{"formula": "Ni6InSn", "sg": "P-6m2", "case": "neutral B interstitial, 24-atom cell", "xc": "vdW-DF2", "electronic density of states near the Fermi level (within about 0.4 eV) [states/eV per atom]": 0.718}
{"formula": "HfPdSn", "sg": "P63mc, #186", "case": "Zr_Hf center, 1 in 12", "xc": "DFT (PBEsol)", "electronic density of states near the Fermi level (within about 0.4 eV) [states/eV per atom]": 0.265}
{"formula": "La3IrAu", "sg": "Cmcm", "case": "neutral Ir-on-La antisite (4-fold site), 30-atom cell, from the pure elements", "xc": "r2SCAN+SOC", "remark": "doubtful: it includes the strain energy of another functional's geometry", "E_f [eV]": 2.60}
{"formula": "(010)-oriented double perovskite Ca2FeO6Os surface", "sg": "P21/c, #14", "case": "11.0 Å film", "xc": "HSE06 hybrid DFT", "remark": "doubtful", "largest local magnetic moment (spin contribution) [μB]": 4.148}
{"formula": "PtCu3Zn4", "sg": "Pmma", "case": "Ga substituting for Zn (site 2 of 2), 1 in 16", "xc": "r2SCAN meta-GGA", "lattice constant a [Å]": 8.580, "lattice parameter b [Å]": 5.460, "c lattice constant [Å]": 4.446, "mean dopant-site bond length (CN = 12) [Å]": 2.653, "change in average atomic volume [%]": 0.255}
{"formula": "tetragonal O4TiZn2", "xc": "TASK", "calculated largest eigenvalue gap in the neighborhood of the Fermi level [eV]": 3.338, "calculated gap between the highest occupied and lowest unoccupied levels [eV]": 3.338, "lab value": "O4TiZn2 (cubic inverse spinel, Fd-3m): optical gap = 3.56 eV (direct Tauc plot, phase assigned within multiphase powder, diffuse reflectance Tauc plot)"}
{"formula": "Ti5Fe4Rh", "sg": "P4/mmm", "case": "(110) surface, 4.2 Å film", "xc": "r2SCAN meta-GGA", "remark": "doubtful", "surface energy γ [J/m2]": 2.18}
{"formula": "CoRhV6", "sg": "Pm-3, #200", "case": "Ni_Co center, 1 in 4", "xc": "r2SCAN+rVV10", "electronic density of states near the Fermi level (within about 0.4 eV) [states/eV per atom]": 0.936}
{"formula": "PdTa2", "sg": "P4/nmm, #129", "case": "neutral V_Ta center (next to 1 Pd and 13 Ta), 24-atom cell, Ta-rich", "xc": "HSE06 hybrid DFT", "remark": "doubtful: it includes the strain energy of another functional's geometry", "E_f [eV]": 3.63}
{"formula": "(110)-oriented Ag4CoSc5 surface", "sg": "P4/mmm, #123", "case": "6.9 Å film", "xc": "BEEF-vdW", "remark": "doubtful", "total magnetic moment per atom [μ_B/atom]": 0.06}
{"formula": "CaIr4Si4Zr", "sg": "P4/mmm, #123", "case": "Ru_Ir center, 1 in 12", "xc": "BEEF-vdW", "electronic density of states near the Fermi level (within about 0.4 eV) [states/eV per atom]": 0.331}
{"formula": "ZrSn2S5Se", "sg": "Cm", "xc": "PET-OMat-S+D3(BJ) (machine-learned potential)", "frequency of the lowest Γ-point optical mode (negative values denote imaginary frequencies) [1/cm]": 34.96}
{"formula": "S2SnTe2W", "sg": "Cm, #8", "case": "2D form, 1 layer", "xc": "r2SCAN meta-GGA", "remark": "doubtful: it includes the strain energy of another functional's geometry", "ΔEf [eV atom⁻¹]": -0.10}
{"formula": "In3ScZr2", "sg": "Cmmm, #65", "case": "Ti_Sc center, 1 in 6", "xc": "HSE06 hybrid DFT", "electronic density of states near the Fermi level (within about 0.4 eV) [states/eV per atom]": 0.488, "degree of spin polarisation around EF [%]": -6.90, "largest local magnetic moment (spin contribution) [μB]": 1.442}
{"formula": "In4NiPt2", "sg": "R-3m, #166", "xc": "r2SCAN meta-GGA", "electronic density of states near the Fermi level (within about 0.2 eV) [states/eV per atom]": 0.497}
{"formula": "HfZr3STe7", "sg": "P3m1", "xc": "HISS", "electronic density of states near the Fermi level (within about 0.4 eV) [states/eV per atom]": 0.100}
{"formula": "Ga2InP3", "sg": "R3, #146", "case": "neutral P_Ga center (site 1 of 2), 24-atom cell", "xc": "HSE06 hybrid DFT", "mean radial displacement of the defect's first coordination shell (positive outward) [Å]": 0.047, "maximum host-atom displacement [Å]": 0.305}
{"formula": "(110)-oriented CNTa2 surface", "sg": "Cmc21, #36", "case": "8.2 Å film", "xc": "HSE06 hybrid DFT", "remark": "doubtful: it includes the strain energy of another functional's geometry", "surface energy γ [J/m2]": 2.89}
{"formula": "AgAl4Co6Rh5", "sg": "Cm, #8", "xc": "DFT (PBEsol)", "mass per unit volume [g/cc]": 8.943, "mean nearest-neighbor separation [Å]": 2.453, "lattice constant a [Å]": 10.20, "lattice parameter b [Å]": 7.789, "c lattice constant [Å]": 6.596, "angle between the a and c axes of the conventional cell [°]": 129.8}
{"formula": "CoLi2S4Sn", "sg": "Pc, #7", "case": "neutral V_Sn center, 32-atom cell", "xc": "r2SCAN+rVV10", "net spin magnetic moment per cell [μB]": 16, "largest local magnetic moment (spin contribution) [μB]": 2.585}
{"formula": "AlO4V", "sg": "F-43m, #216", "xc": "DFT (PBEsol)", "c44 [GPa]": 31.69, "VRH Poisson's ratio": 0.393}
{"formula": "C2Ge3SiSn2", "sg": "Pm, #6", "xc": "DFT (PBEsol)", "remark": "doubtful: the cell and its end members may not have kept one structure", "ΔE_mix vs. Pm Ge5SiC2 and Pm Sn5SiC2 [meV per atom]": 2.081}
{"formula": "Ir3V", "sg": "Pm-3m, #221", "xc": "r2SCAN+D3(BJ)", "electronic density of states near the Fermi level (within about 0.4 eV) [states/eV per atom]": 0.575}
{"formula": "Ba2Ga4Pd3Pt", "sg": "C222, #21", "case": "Cd_Pd center (5-fold site), 1 in 9", "xc": "r2SCAN meta-GGA", "remark": "doubtful: it includes the strain energy of another functional's geometry", "substitutional energy [eV]": 0.92}